rev-vdW-DF2//r2SCAN+rVV10 run on β-ZrF4(100) bearing one additional ZrF4 unit, reaction ZrI2* + F* + HI(g) → ZrI3* + HF(g) at the added Zr atom (originally bonded to 6 F), 1.54 nm² cell (remark: not checked against measurements) finished: reaction energy of the ligand's uptake = 0.42 eV
r2SCAN+rVV10 run on ZnF2(110), reaction Zn(CH3COO)* + F* + CH3COOH(g) → Zn(CH3COO)2* + HF(g) at a top Zn atom (originally bonded to 5 F), 1.65 nm² cell (remark: not checked against measurements; a state may be metastable) finished: reaction energy of the ligand's uptake = -0.32 eV
HSE06-D3(BJ)//r2SCAN+rVV10 run on NiF2(110), reaction Ni* + F* + H2(g) → NiH* + HF(g) at a top Ni atom (originally bonded to 5 F), 1.20 nm² cell (remark: not checked against measurements) finished: reaction energy of the ligand's uptake = 1.01 eV
HSE06-D3(BJ)//r2SCAN+rVV10 run on fluorinated (110)-oriented rutile SnO2 with a surface fluorine concentration of 9.3 atoms nm⁻², reaction Sn(dmae)2* + F* + Hdmae(g) → Sn(dmae)3* + HF(g) (dmae = 2-dimethylaminoethoxide) at a top Sn atom (originally bonded to 5 O and 1 F), 1.29 nm² cell (remark: not checked against measurements; a ligand is more a radical than an anion; a state may be metastable; crowded by its periodic images; its electronic state is in doubt; sensitive to the slab's thickness) finished: reaction energy of the ligand's uptake = -0.47 eV
rev-vdW-DF2//r2SCAN+rVV10 run on Fe(110) with a single adatom, reaction Fe* + CH3COOH(g) → Fe(CH3COO)* + 0.5 H2(g) at the added Fe atom (originally bonded to 4 Fe), 1.44 nm² cell (remark: not checked against measurements; a state may be metastable) finished: reaction energy of the ligand's uptake = -1.70 eV
r2SCAN+rVV10 run on β-PbF2 (111) facet, reaction Pb* + F* + C2H6(g) → Pb(C2H5)* + HF(g) at a top Pb atom (originally bonded to 7 F), 1.35 nm² cell (remark: not checked against measurements; may include a rearrangement of the surface) finished: reaction energy of the ligand's uptake = 2.24 eV
rev-vdW-DF2//r2SCAN+rVV10 run on amorphous HfOF2 (a-HfOF2), reaction HfH* + F* + H2(g) → HfH2* + HF(g) at a top Hf atom (originally bonded to 6 F), 1.39 nm² cell (remark: not checked against measurements; one site of one small amorphous model) finished: reaction energy of the ligand's uptake = 1.98 eV
ωB97M-V//r2SCAN+rVV10 run on YF3(010) slab with one more YF3 unit, reaction Y(acac)* + F* + Sn(acac)2(g) → Y(acac)2* + SnF(acac)(g) at the added Y atom (originally bonded to 6 F), 1.66 nm² cell (remark: not checked against measurements) finished: reaction energy of the ligand's uptake = -0.26 eV
r2SCAN+rVV10 run on SnF4 (001), reaction SnI* + F* + HI(g) → SnI2* + HF(g) at a top Sn atom (originally bonded to 6 F), 1.65 nm² cell (remark: not checked against measurements; a state may be metastable) finished: reaction energy of the ligand's uptake = 0.74 eV
RPBE//r2SCAN+rVV10 run on GaN(0001) with 75 % F coverage relative to top-layer Ga, reaction Ga* + F* + SiBr4(g) → GaBr* + SiFBr3(g) at a top Ga atom (originally bonded to 3 N and 3 F), 1.40 nm² cell (remark: not checked against measurements; the polar slab has an unscreened field) finished: reaction energy of the ligand's uptake = -0.95 eV
ωB97M-V//r2SCAN+rVV10 run on bare bixbyite Y2O3(111), reaction Y(tfac)2* + Htfac(g) → Y(tfac)3* + H* (on O) (tfac = trifluoroacetylacetonate) at a top Y atom (originally bonded to 5 O), 1.94 nm² cell (remark: not checked against measurements; a state may be metastable) finished: reaction energy of the ligand's uptake = -2.44 eV
HSE06-D3(BJ)//r2SCAN+rVV10 run on clean GeO2(110) (rutile), reaction Ge(hfac)2* + Hhfac(g) → Ge(hfac)3* + H* (on O) at a top Ge atom (originally bonded to 5 O), 1.43 nm² cell (remark: not checked against measurements; a state may be metastable; crowded by its periodic images; sensitive to the slab's thickness) finished: reaction energy of the ligand's uptake = -0.88 eV